compound & symmetry & case & theory & result & expt. \\
\hline
AuCuS & Cmcm & on the lattice of AgCuS & PBEsol & lowest optical phonon at the zone centre (negative if imaginary) 42.05 cm⁻¹ & - \\
InGaAl3Sb5 & R3m, no. 160 & - & PBEsol & lowest optical phonon at the zone centre (negative if imaginary) 29.30 cm⁻¹; mean lattice thermal conductivity at 300 K 12.97 W/(m K); lattice thermal conductivity across the c axis at 300 K 15.18 W/(m K); mean lattice thermal conductivity at 300 K with a single isotope of each element 13.12 W/(m K) & - \\
ZrTi5Ga2N2 & Amm2, no. 38 & - & PBEsol & lowest optical phonon at the zone centre (negative if imaginary) 134.6 cm⁻¹ & - \\
Ba2LaBiO6 & Fm-3m, no. 225 & - & PBEsol & lowest optical phonon at the zone centre (negative if imaginary) -149.0 cm⁻¹; mean electronic relative permittivity 4.894; long-wavelength refractive index (mean over directions) 2.212; birefringence (extraordinary less ordinary index) 0.000 & - \\
Y2AsTe & R-3m, no. 166 & - & PBEsol & lowest optical phonon at the zone centre (negative if imaginary) 124.0 cm⁻¹ & - \\
NaRhTe2 & R-3m, no. 166 & - & r2SCAN & lowest optical phonon at the zone centre (negative if imaginary) 96.54 cm⁻¹ & - \\
NiSn & P63/mmc & on the lattice of PtSn & BLYP & lowest optical phonon at the zone centre (negative if imaginary) 66.28 cm⁻¹ & - \\
θ-aluminium oxide & C2/m, no. 12 & uniaxial [100] strain of +1.6% & PBEsol & lowest optical phonon at the zone centre (negative if imaginary) 184.2 cm⁻¹; mean lattice thermal conductivity at 300 K 35.33 W/(m K); mean lattice thermal conductivity at 300 K with a single isotope of each element 35.39 W/(m K) & unstrained Al2O3 (alumina): thermal conductivity 36 W/(m K) (ceramic, 300 K) \\
Al3BN2P2 & P-4m2 & +1.6% biaxial strain in the (001) plane & PET-OMat-S+D3(BJ) (machine-learned potential) & lowest optical phonon at the zone centre (negative if imaginary) 173.9 cm⁻¹ & - \\
Cd3HgS3Se & R3m, no. 160 & - & PBEsol & lowest optical phonon at the zone centre (negative if imaginary) 32.88 cm⁻¹; mean lattice thermal conductivity at 300 K 3.061 W/(m K); lattice thermal conductivity across the c axis at 300 K 2.942 W/(m K); lattice thermal conductivity along the c axis at 300 K 3.297 W/(m K); mean lattice thermal conductivity at 300 K with a single isotope of each element 3.096 W/(m K) & - \\
Mg2PbGeBi4 & I-4, no. 82 & - & r2SCAN & lowest optical phonon at the zone centre (negative if imaginary) 22.51 cm⁻¹ & - \\
As2OSeS & P1 & -2.4% biaxial strain in the (010) plane & PET-MAD-S 1.6+D3(BJ) (machine-learned potential) & lowest optical phonon at the zone centre (negative if imaginary) 44.20 cm⁻¹ & - \\
IrNiCu & I4mm & at 5 GPa & PBEsol & lowest optical phonon at the zone centre (negative if imaginary) 149.8 cm⁻¹ & - \\
Hf2ZrS4Te2 & P3m1, no. 156 & pressurized to 1 GPa & r2SCAN+D3(BJ) & lowest optical phonon at the zone centre (negative if imaginary) 21.45 cm⁻¹ & - \\
CdAg2TiS4 & I-4, no. 82 & cell parameters taken from MgAg2TiS4 & PBEsol & lowest optical phonon at the zone centre (negative if imaginary) 23.88 cm⁻¹; mean electronic relative permittivity 8.893; long-wavelength refractive index (mean over directions) 2.982 & - \\
Au2CuSiTe4 & I-4, no. 82 & - & PET-OMat-S (machine-learned potential) & lowest optical phonon at the zone centre (negative if imaginary) 30.18 cm⁻¹ & - \\